Calculated properties

the reaction Ir(hfac)(CO)2* → Ir(hfac)(CO)* + CO* on Ir(211) precovered with 7.7 CO per nm² (1.82 nm² cell, hfac: hexafluoroacetylacetonate) was studied in harmonic transition-state theory on rev-vdW-DF2 (remark: this method missed its lab check on clean surfaces' barriers; may be too fast, as any rise to the separated fragments isn't counted), where its log10 of the probability of reaction per impinging gas molecule at 300 °C, provided the layer does not block it equals 0.0.
Within r2SCAN+rVV10 on rescaled rev-vdW-DF2 geometries, Ru in place of one Ti atom 4.5 Å below the Si-terminated C49-TiSi2(021) surface (axes a < c < b) (remark: the same calculation in rev-vdW-DF2 missed its lab check on pure metals; the real surface would probably be partly covered by its own adatoms) is found to have an energy to replace one titanium atom with ruthenium using the elemental solids as reservoirs of 1.87 eV.
The Va_{C}-S_{C} complex in 4H-SiC [#186] (in its lowest form at each charge) was studied in r2SCAN (remark: not checked against measurements), where its lowest eigenvalue of the elastic dipole tensor in charge state 0 (positive for lattice expansion) equals -6.8 eV, its P2 (q = 0), elastic dipole tensor eigenvalue with P1 ≤ P2 ≤ P3 (positive for expansion) equals 19.6 eV and its largest eigenvalue of the defect force-dipole tensor at charge 0 (positive when the defect expands the lattice) equals 23.6 eV.
A random distribution of Ru on the Al sublattice of RuAl [#221] (6.1 per 100 lattice sites, or 12% of the Al sites, begun with parallel moments) was studied in r2SCAN on PBEsol geometries (remark: this functional tends to overestimate metals' moments), where its density of states at the Fermi level equals 0.67 states/(eV atom).